At the DFT-r2SCAN level, Ga1 Ge1 Mn1 (#129) shows a Re εr at 633 nm wavelength of 1.8 and an ε2 at 633 nm of 19.